First-principles data

DFT (r2SCAN) run on YAu3F6 (P-31m) finished: electron Fröhlich coupling constant α = 2.34, electron Fröhlich polaron binding energy E_pol = 88.8 meV, Fröhlich hole–LO-phonon coupling constant α = 2.39, large hole polaron binding energy = 93.9 meV, mean LO-phonon energy ELO = 37 meV, clamped-ion dielectric constant ε∞ for polaron modeling = 4.16
r2SCAN+rVV10 run on Y2MgSe4 (P2/m, No. 10) finished: electron Fröhlich coupling constant α = 1.44, electron Fröhlich polaron binding energy E_pol = 45.6 meV, Fröhlich hole–LO-phonon coupling constant α = 1.77, large hole polaron binding energy = 56.4 meV, mean LO-phonon energy ELO = 31 meV, static relative permittivity εs entering the polaron model = 17.0
DFT (r2SCAN) run on Au2SO4 (C222, No. 21) finished: electron Fröhlich coupling constant α = 0.87, electron Fröhlich polaron binding energy E_pol = 40.7 meV, mean LO-phonon energy ELO = 49 meV, clamped-ion dielectric constant ε∞ for polaron modeling = 5.27, static relative permittivity εs entering the polaron model = 7.1
r2SCAN+rVV10 run on In2TeSe2 (I41md, No. 109) finished: electron Fröhlich coupling constant α = 0.65, electron Fröhlich polaron binding energy E_pol = 12.6 meV, Fröhlich hole–LO-phonon coupling constant α = 1.52, large hole polaron binding energy = 30.1 meV, static relative permittivity εs entering the polaron model = 8.8, mean LO-phonon energy ELO = 19 meV
DFT (r2SCAN) run on delafossite LuAgO2 finished: electron Fröhlich coupling constant α = 1.28, electron Fröhlich polaron binding energy E_pol = 74.9 meV, Fröhlich hole–LO-phonon coupling constant α = 1.95, large hole polaron binding energy = 115.6 meV, clamped-ion dielectric constant ε∞ for polaron modeling = 4.84, static relative permittivity εs entering the polaron model = 10.3
DFT (r2SCAN) run on delafossite AgScO2 finished: electron Fröhlich coupling constant α = 1.24, electron Fröhlich polaron binding energy E_pol = 87.7 meV, Fröhlich hole–LO-phonon coupling constant α = 1.63, large hole polaron binding energy = 117.2 meV, clamped-ion dielectric constant ε∞ for polaron modeling = 5.38, static relative permittivity εs entering the polaron model = 12.2
DFT (r2SCAN) run on AgZn2GaSe4 (I-4, No. 82) finished: electron Fröhlich coupling constant α = 0.29, electron Fröhlich polaron binding energy E_pol = 8.5 meV, Fröhlich hole–LO-phonon coupling constant α = 0.67, large hole polaron binding energy = 19.6 meV, mean LO-phonon energy ELO = 29 meV, clamped-ion dielectric constant ε∞ for polaron modeling = 7.21
DFT (r2SCAN) run on KAuF2 (R-3m, No. 166) finished: electron Fröhlich coupling constant α = 2.98, electron Fröhlich polaron binding energy E_pol = 95.4 meV, mean LO-phonon energy ELO = 31 meV, clamped-ion dielectric constant ε∞ for polaron modeling = 2.62, static relative permittivity εs entering the polaron model = 4.0